Rb₃SbH₂ [P1̄]; r2SCAN+rVV10 shifted to the HSE06 gap; real part of the refractive index for E ∥ a at 589 nm 2.20; refractive index along the c axis at 589 nm 2.34; refractive index at 589 nm normal to the ac plane 2.44
SrK₂AsS₄ [P1]; r2SCAN+rVV10 shifted to the HSE06 gap; principal refractive index at 589 nm (55° from b) 2.10; n (λ = 589 nm, E at 48° to a) 2.19; refractive index n for 589 nm light polarised at 29° to the c axis 2.28
Mo₂KSbO₈ [P1̄]; r2SCAN shifted to the HSE06 gap; principal refractive index at 589 nm (29° from b) 2.07; n (λ = 589 nm, E at 32° to a) 2.16; refractive index n for 589 nm light polarised at 39° to the c axis 2.31
FeMgBr₄ [C2/m]; r2SCAN+U+rVV10 shifted to the HSE06 gap; refractive index approximately perpendicular to (001) at a wavelength of 589 nm 1.93; n (λ = 589 nm, E at 3° to a) 1.98; real part of the refractive index for E ∥ b at 589 nm 2.00